Calculated properties

binary-encounter-Bethe (BEB) theory on G0W0 levels//ωB97X-D3(BJ) run on gaseous Ru(CO)(tBu-dad), name: carbonyl(1,4-di-tert-butyl-1,4-diazabutadiene)ruthenium (remark: not checked against measurements; a ground state's spin is unsure) finished: maximum total electron-impact ionization cross section = 44.4 Å², incident electron energy at maximum ionization cross section = 73 eV
binary-encounter-Bethe (BEB) theory on G0W0 levels//ωB97X-D3(BJ) run on gaseous BMe(NMe3), name: methyl(trimethylamine)boron (remark: this method missed its lab check) finished: maximum total electron-impact ionization cross section = 18.1 Å²
binary-encounter-Bethe (BEB) theory on Hartree-Fock orbitals with an ωB97M-V threshold run on gaseous AlMe2(AsH3), name: (arsine)dimethylaluminium (remark: this method missed its lab check) finished: maximum total electron-impact ionization cross section = 15.2 Å²
binary-encounter-Bethe (BEB) theory on Hartree-Fock orbitals with an ωB97M-V threshold run on gaseous As(iPr)Cl2, name: dichloro(isopropyl)arsine (remark: this method missed its lab check) finished: maximum total electron-impact ionization cross section = 17.4 Å²
binary-encounter-Bethe (BEB) theory on G0W0 levels//ωB97X-D3(BJ) run on gaseous WPhF5, name: pentafluoro(phenyl)tungsten (remark: not checked against measurements) finished: maximum total electron-impact ionization cross section = 22.8 Å², incident electron energy at maximum ionization cross section = 91 eV
binary-encounter-Bethe (BEB) theory on Hartree-Fock orbitals with an ωB97M-V threshold run on gaseous InMeBr2, name: dibromo(methyl)indium (remark: this method missed its lab check) finished: maximum total electron-impact ionization cross section = 14.4 Å²
binary-encounter-Bethe (BEB) theory on G0W0 levels//ωB97X-D3(BJ) run on gaseous ReBr4, name: rhenium tetrabromide (remark: not checked against measurements) finished: maximum total electron-impact ionization cross section = 22.7 Å², incident electron energy at maximum ionization cross section = 62 eV
binary-encounter-Bethe (BEB) theory on G0W0 levels//ωB97X-D3(BJ) run on gaseous iPrCp, name: isopropylcyclopentadienyl radical (remark: this method missed its lab check) finished: maximum total electron-impact ionization cross section = 20.8 Å²
binary-encounter-Bethe (BEB) theory on G0W0 levels//ωB97X-D3(BJ) run on gaseous W(CO)3(NH3), name: amminetricarbonyltungsten (remark: not checked against measurements) finished: maximum total electron-impact ionization cross section = 20.6 Å², incident electron energy at maximum ionization cross section = 76 eV
binary-encounter-Bethe (BEB) theory on G0W0 levels//ωB97X-D3(BJ) run on gaseous Ni(CO)3(py), name: tricarbonyl(pyridine)nickel (remark: not checked against measurements) finished: maximum total electron-impact ionization cross section = 26.5 Å², incident electron energy at maximum ionization cross section = 90 eV
binary-encounter-Bethe (BEB) theory on Hartree-Fock orbitals with an ωB97M-V threshold run on gaseous InMe2(tBu), name: (tert-butyl)dimethylindium (remark: this method missed its lab check) finished: maximum total electron-impact ionization cross section = 21.1 Å²
binary-encounter-Bethe (BEB) theory on G0W0 levels//ωB97X-D3(BJ) run on gaseous SnCl2(NEtMe), name: dichloro(ethylmethylamido)tin (remark: this method missed its lab check) finished: maximum total electron-impact ionization cross section = 22.6 Å²
binary-encounter-Bethe (BEB) theory on G0W0 levels//ωB97X-D3(BJ) run on gaseous ZnEt2(NH3), name: amminediethylzinc (remark: this method missed its lab check) finished: maximum total electron-impact ionization cross section = 19.2 Å²
binary-encounter-Bethe (BEB) theory on G0W0 levels//ωB97X-D3(BJ) run on gaseous WOBr4, name: tetrabromooxotungsten (remark: not checked against measurements) finished: maximum total electron-impact ionization cross section = 22.8 Å², incident electron energy at maximum ionization cross section = 65 eV
binary-encounter-Bethe (BEB) theory on G0W0 levels//ωB97X-D3(BJ) run on gaseous Mo(C2Me2)(CO)5, name: (2-butyne)pentacarbonylmolybdenum (remark: not checked against measurements) finished: maximum total electron-impact ionization cross section = 31.8 Å², incident electron energy at maximum ionization cross section = 81 eV
binary-encounter-Bethe (BEB) theory on Hartree-Fock orbitals with an ωB97M-V threshold run on gaseous BMeI, name: iodo(methyl)boron (remark: this method missed its lab check) finished: maximum total electron-impact ionization cross section = 10.3 Å²
binary-encounter-Bethe (BEB) theory on G0W0 levels//ωB97X-D3(BJ) run on gaseous GeFBr3, name: tribromofluorogermane (remark: this method missed its lab check) finished: maximum total electron-impact ionization cross section = 15.7 Å²
binary-encounter-Bethe (BEB) theory on G0W0 levels//ωB97X-D3(BJ) run on gaseous BiO, name: bismuth monoxide (remark: this method missed its lab check) finished: maximum total electron-impact ionization cross section = 6.77 Å²
binary-encounter-Bethe (BEB) theory on G0W0 levels//ωB97X-D3(BJ) run on gaseous Se(SiMe3)F, name: fluoro(trimethylsilyl)selenium (remark: this method missed its lab check) finished: maximum total electron-impact ionization cross section = 17.9 Å²
binary-encounter-Bethe (BEB) theory on Hartree-Fock orbitals with an ωB97M-V threshold run on gaseous ZnEt(OEt), name: ethoxo(ethyl)zinc (remark: this method missed its lab check) finished: maximum total electron-impact ionization cross section = 15.2 Å²
binary-encounter-Bethe (BEB) theory on G0W0 levels//ωB97X-D3(BJ) run on gaseous WBr2, name: tungsten dibromide (remark: not checked against measurements) finished: maximum total electron-impact ionization cross section = 14.8 Å², incident electron energy at maximum ionization cross section = 60 eV
binary-encounter-Bethe (BEB) theory on G0W0 levels//ωB97X-D3(BJ) run on gaseous Te(OH)(OMe), name: hydroxo(methoxo)tellurium (remark: this method missed its lab check) finished: maximum total electron-impact ionization cross section = 11.9 Å²
binary-encounter-Bethe (BEB) theory on Hartree-Fock orbitals with an ωB97M-V threshold run on gaseous InCl2(OtBu), name: (tert-butoxo)dichloroindium (remark: this method missed its lab check) finished: maximum total electron-impact ionization cross section = 20.9 Å²
binary-encounter-Bethe (BEB) theory on G0W0 levels//ωB97X-D3(BJ) run on gaseous WCl5(OH), name: pentachloro(hydroxo)tungsten (remark: not checked against measurements) finished: maximum total electron-impact ionization cross section = 23.9 Å², incident electron energy at maximum ionization cross section = 71 eV
binary-encounter-Bethe (BEB) theory on Hartree-Fock orbitals with an ωB97M-V threshold run on gaseous AlMe2(OPh), name: dimethyl(phenoxo)aluminium (remark: this method missed its lab check) finished: maximum total electron-impact ionization cross section = 22.3 Å²
binary-encounter-Bethe (BEB) theory on G0W0 levels//ωB97X-D3(BJ) run on gaseous Pd(OAc), name: (acetato)palladium (remark: not checked against measurements) finished: maximum total electron-impact ionization cross section = 15.1 Å², incident electron energy at maximum ionization cross section = 84 eV
binary-encounter-Bethe (BEB) theory on Hartree-Fock orbitals with an ωB97M-V threshold run on gaseous BMe(OMe)2, name: dimethoxy(methyl)borane (remark: this method missed its lab check) finished: maximum total electron-impact ionization cross section = 12.8 Å²
binary-encounter-Bethe (BEB) theory on Hartree-Fock orbitals with an ωB97M-V threshold run on gaseous AlCl2(NSi2H6), name: dichloro(disilylamido)aluminium (remark: this method missed its lab check) finished: maximum total electron-impact ionization cross section = 17.9 Å²
binary-encounter-Bethe (BEB) theory on G0W0 levels//ωB97X-D3(BJ) run on gaseous WO2(OiPr)2, name: diisopropoxodioxotungsten (remark: not checked against measurements) finished: maximum total electron-impact ionization cross section = 28.0 Å², incident electron energy at maximum ionization cross section = 82 eV
binary-encounter-Bethe (BEB) theory on G0W0 levels//ωB97X-D3(BJ) run on gaseous WO2(OtBu)2, name: bis(tert-butoxo)dioxotungsten (remark: not checked against measurements) finished: maximum total electron-impact ionization cross section = 33.4 Å², incident electron energy at maximum ionization cross section = 80 eV
binary-encounter-Bethe (BEB) theory on G0W0 levels//ωB97X-D3(BJ) run on gaseous GeFI2, name: fluorodiiodogermyl radical (remark: this method missed its lab check) finished: maximum total electron-impact ionization cross section = 14.9 Å²
binary-encounter-Bethe (BEB) theory on G0W0 levels//ωB97X-D3(BJ) run on gaseous Nb(vinyl)Cl4, name: tetrachloro(vinyl)niobium (remark: not checked against measurements) finished: maximum total electron-impact ionization cross section = 23.5 Å², incident electron energy at maximum ionization cross section = 69 eV